Calculated properties

| crystal | space group | functional | remark | SnCu–SnAu mixing energy (P63/mmc endmembers as reference) [meV per atom] |
|---|---|---|---|---|
| Sn4CuAu3 | P-3m1 | GGA-PBE | doubtful: the cell and its end members may not have kept one structure | -8.586 |